DFT results

- the 180° domain wall on (010) in polar orthorhombic (Pca21) Hf0.944Y0.028Nb0.028O2, with the tetragonal pattern kept and the polar layers in register, one random arrangement of 216 sites: PBEsol on r2SCAN+rVV10 geometries (remark: not checked against measurements) σDW 424 mJ/m²
- the 180° domain wall on (31-40) in wurtzite CuBr, an IDB* with a kink every 3½ cells, whose step moves those kinks: LDA on r2SCAN+rVV10 geometries (remark: not checked against measurements; the cell's two walls may interact; the functionals may have ended in unlike forms of the wall) σDW 7.3 mJ/m²
- the 180° domain wall on (10-10) in wurtzite CuI, the zigzag inversion boundary IDB*: r2SCAN (remark: not checked against measurements; the functionals may have ended in unlike forms of the wall) σDW 15.6 mJ/m²
- the 180° domain wall on (010) in polar orthorhombic (Pca21) HfO2, with the tetragonal pattern reversed and the polar layers in register, which is locally Pbca, strained across the polar axis by +3% along a and 0% along b: LDA on r2SCAN+rVV10 geometries (remark: not checked against measurements) σDW -13.7 mJ/m²
- 180° domain wall on (010) in polar orthorhombic (Pca21) ZrO2, with the tetragonal pattern reversed and the polar layers in register, which is locally Pbca, strained across the polar axis by 0% along a and -3% along b: LDA on r2SCAN+rVV10 geometries (remark: not checked against measurements) σDW -61.8 mJ/m², barrier for the whole wall to move one step, with oxygen staying in its cation tetrahedron 487.6 mJ/m²